When MgGaInO4 in R3m, #160 ((0001) in-plane biaxial strain of +0.8%) is calculated with DFT-r2SCAN, the E_strain is 1.265 meV atom⁻¹ and the half-trace of the in-plane stress tensor (compression negative) is 2.321 GPa.
When ordered BaGeAs0.5P1.5 in C2, #5 (+1.6% [001] uniaxial strain, lateral dimensions fixed) is calculated with vdW-DF-C09, the E_strain is 2.090 meV atom⁻¹ and the σ_uniaxial (tensile > 0) is 1.577 GPa.
When In2O3 (diindium trioxide) in C2/m, #12 ((001) in-plane biaxial strain of -3%) is calculated with DFT-PBEsol, the E_strain is 20.91 meV atom⁻¹ and the half-trace of the in-plane stress tensor (compression negative) is -9.218 GPa.
We ran DFT-r2SCAN on Ga2B5N6P in R3m (+2% biaxial strain in the (0001) plane) and found that its E_strain is 10.56 meV atom⁻¹ and its half-trace of the in-plane stress tensor (compression negative) is 10.47 GPa.
We ran MACE-MPA-0 (machine-learned potential) on Co3BSn in Pm-3m, #221 (sheared by +2.25% between the [001] and [110] axes) and found that its E_strain is 1.099 meV atom⁻¹ and its tangential stress is 1.348 GPa.
We ran DFT-r2SCAN on Y3Cu4Ge4 in Immm (+3% uniaxial strain along [001], other dimensions held) and found that its E_strain is 9.774 meV atom⁻¹ and its σ_uniaxial (tensile > 0) is 5.689 GPa.
We ran PET-OMAD-S (machine-learned potential) on Cu4MgCaSr2Sb4 in C2/m, #12 ((001) in-plane biaxial strain of +1%) and found that its E_strain is 1.545 meV atom⁻¹ and its half-trace of the in-plane stress tensor (compression negative) is 1.026 GPa.
When Ba5Ga5Sn in P-6m2 (+2.4% biaxial strain in the (0001) plane) is calculated with PET-OMat-S (machine-learned potential), the E_strain is 5.780 meV atom⁻¹ and the half-trace of the in-plane stress tensor (compression negative) is 1.031 GPa.